Computed values

[r²SCAN+rVV10] amorphous Si71Zr23P6 oxide (remark: a learned potential made the glass): gravimetric density = 2.828 g/cm^3, Young's modulus of elasticity = 64.1 GPa, average cation coordination number = 4.33, mean bond distance = 1.736 Å, formation energy = -3.06 eV/atom
[r²SCAN+rVV10] glassy Ti23.4Pb14.9O61.7 (remark: a learned potential made the glass): gravimetric density = 6.033 g/cm^3, Young's modulus of elasticity = 60.6 GPa, average cation coordination number = 5.55, mean bond distance = 2.172 Å, formation energy = -2.72 eV/atom